First-principles data

r2SCAN predicts that substitutional N on the O site in amorphous Ga-Zn-O (Ga:Zn = 2:1) (charge +1, as N bonded to an O, with O bonded to Ga at 1.87 Å, Ga at 2.06 Å, and N bonded to Ga at 1.90 Å, Ga at 1.96 Å, Zn at 2.01 Å) (remark: a learned potential made the glass) has a O-N bond length of 1.528 Å, a highest harmonic wavenumber of the defect's atoms, with the host held of 788 cm-1, a Bader charge of that O of -0.92 e and a Bader charge of that N of -0.93 e.